Simulation summary

Within r²SCAN+rVV10, the reaction O-H* + SiH2I2 → O-SiHI2* + H2 on methyl-functionalized amorphous SiO2 (model of SiOCH) with 2.8 Si-CH3/nm² and 1.4 OH/nm² (supercell area of 1.45 nm²) (remark: one patch of a glass that a learned potential made; the slab may have a lower form) is found to have a Bader atomic charge of the O atom taking part in the reaction, at the transition state of -1.56 e and a Bader atomic charge of the Si atom taking part in the reaction, at the transition state of 2.61 e.
The reaction O-H* + MoCl5 → O-MoCl4* + HCl at a full inhibitor layer of iodoethane (bound by EtI + H* → C2H5* + HI; 4.5 per nm²), less one molecule per cell, on amorphous Al2O3 with 7.2 OH/nm² (supercell area of 1.11 nm²) was studied in r²SCAN+rVV10 (remark: one patch of a glass that a learned potential made; the slab has a lower form), where its Bader atomic charge of the O atom taking part in the reaction, at the transition state equals -1.28 e, its Bader atomic charge of the H atom taking part in the reaction, at the transition state equals 0.54 e, its Bader atomic charge of the Mo atom taking part in the reaction, at the transition state equals 2.19 e and its Bader atomic charge of the Cl atom taking part in the reaction, at the transition state equals -0.55 e.
The etch step HF(g) → F (on 1 Hf) + H (on 1 O) (HF splitting its H-F bond, starting over Hf and O) on amorphous HfO2 with an OH coverage of 6.7 nm⁻² (cell area 1.19 nm²) was studied in r²SCAN+rVV10 (remark: one patch of a glass that a learned potential made), where its qTS(O) of the reacting atom (Bader) equals -1.37 e, its qTS(Hf) of the reacting atom (Bader) equals 2.71 e, its qTS(F) of the reacting atom (Bader) equals -0.79 e and its qTS(H) of the reacting atom (Bader) equals 0.70 e.
Within r²SCAN+rVV10, the reaction O-[C3H9Si]* + MoCl5 → O-MoCl4* + [C3H9Si]Cl at a full inhibitor layer of (dimethylamino)trimethylsilane (bound by SiMe3(NMe2) + H* → SiC3H9* + C2H7N; 2.7 per nm²) on amorphous WO3 surface bearing 4.1 OH groups per square nanometer, a model of the native oxide on W metal (supercell area of 1.46 nm²) (remark: a surface atom is drawn up, over an unknown barrier; an unconfirmed saddle; one patch of a glass that a learned potential made) is found to have a Bader atomic charge of the O atom taking part in the reaction, at the transition state of -1.22 e, a Bader atomic charge of the Si atom taking part in the reaction, at the transition state of 2.88 e, a Bader atomic charge of the Mo atom taking part in the reaction, at the transition state of 2.21 e and a Bader atomic charge of the Cl atom taking part in the reaction, at the transition state of -0.54 e.
The reaction Ru(tmm)(CO)3 → Ru(tmm)(CO)2* + CO (Ru(tmm)(CO)3 = tricarbonyl(trimethylenemethane)ruthenium) at a full inhibitor layer of 3-hexyne (bound by hexyne + H* → C6H11*; 2.7 per nm²), less one molecule per cell, on amorphous TiO2 with 4.1 OH/nm² (supercell area of 1.46 nm²) was studied in r²SCAN+rVV10 (remark: an unconfirmed saddle; one patch of a glass that a learned potential made), where its Bader atomic charge of the O atom taking part in the reaction, at the transition state equals -1.09 e, its Bader atomic charge of the Ru atom taking part in the reaction, at the transition state equals 0.89 e and its Bader atomic charge of the C atom taking part in the reaction, at the transition state equals 1.15 e.
Within r²SCAN+rVV10, the reaction Ru(tmm)(CO)3 → Ru(tmm)(CO)2* + CO (Ru(tmm)(CO)3 = tricarbonyl(trimethylenemethane)ruthenium) at a full inhibitor layer of 3-hexyne (bound by hexyne + H* → C6H11*; 2.7 per nm²), less one molecule per cell, on a-MoO3 surface (4.1 OH nm⁻²) representing the native oxide of molybdenum (supercell area of 1.46 nm²) (remark: an unconfirmed saddle; one patch of a glass that a learned potential made) is found to have a Bader atomic charge of the O atom taking part in the reaction, at the transition state of -0.84 e, a Bader atomic charge of the Ru atom taking part in the reaction, at the transition state of 0.86 e and a Bader atomic charge of the C atom taking part in the reaction, at the transition state of 1.18 e.
The reaction [C5H7O2]* + RuCpEt(CO)2 → [C5H7O2]Ru(C5H5)Et(CO)* + CO (RuCpEt(CO)2 = dicarbonyl(cyclopentadienyl)(ethyl)ruthenium) at a full inhibitor layer of acetylacetone (enol) (bound by Hacac + NH2* → C5H7O2* + NH3; 3.4 per nm²), less one molecule per cell, on amorphous Si3N4 surface with 4.3 NH2 nm⁻² and 4.3 NH nm⁻² (supercell area of 1.16 nm²) was studied in r²SCAN+rVV10 (remark: an unconfirmed saddle; one patch of a glass that a learned potential made; the slab has a lower form), where its Bader atomic charge of the O atom taking part in the reaction, at the transition state equals -1.18 e, its Bader atomic charge of the Ru atom taking part in the reaction, at the transition state equals 0.83 e and its Bader atomic charge of the C atom taking part in the reaction, at the transition state equals 1.11 e.
Within r²SCAN+rVV10, the reaction Zr(NMe2)4 → Zr(NMe2)3* + NMe2* (with further changes of bonds; Zr(NMe2)4 = tetrakis(dimethylamido)zirconium) on monoclinic ZrO2(-111), hydroxylated (4.5 bridging OH per nm²) (supercell area of 1.33 nm²) is found to have a Bader atomic charge of the O atom taking part in the reaction, at the transition state of -1.29 e and a Bader atomic charge of the N atom taking part in the reaction, at the transition state of -1.21 e.